Simulation summary

crystal & space group & functional & bulk modulus B_0 [GPa] \\
\hline
W2CoB2 & Immm & r2SCAN & 359 \\
LiMgH3 & R3c & r2SCAN+rVV10 & 42 \\